{"formula": "a single Nb adatom at an A step (with a square microfacet) of Al(111)", "xc": "transition-state theory on PBEsol with r2SCAN+rVV10's prefactor", "remark": "the same calculation in r2SCAN+rVV10 missed its lab check on barriers; the adatom is metastable, as it's lower once it enters or rearranges the surface; functionals disagree on its spin; the prefactor is assumed, and may be tenfold off; only a scale, as the barrier is under 3 kT", "exchange rate per path for step descent at 25 °C [s⁻¹]": 2.5e+11, "exchange rate per path for step descent at 100 °C [s⁻¹]": 4e+11, "exchange rate per path for step descent at 250 °C [s⁻¹]": 6.7e+11, "exchange rate per path for step descent at 400 °C [s⁻¹]": 8.9e+11}
{"formula": "hydroxylated monoclinic ZrO2(-111), with 4.5 bridging OH per nm²", "case": "N atom (in C6H17HfN2O; bonded to 2 C and Hf, and to Zr of the surface) of the adsorbed product of the step O-Hf(NEtMe)3* + H2O → O-Hf(NEtMe)2(OH)* + HNEtMe (earlier: Hf(NEtMe)4 binds at O-H and loses NEtMe as HNEtMe), coverage 0.75 per nm²", "xc": "PBEsol ΔSCF on r2SCAN+rVV10 geometries", "remark": "its lab check passed, but had no case like this; the product may have lower forms", "N 1s BE (vs. E_vac of the adsorbate-free surface, one-point calibration to experiment) [eV]": 402.68}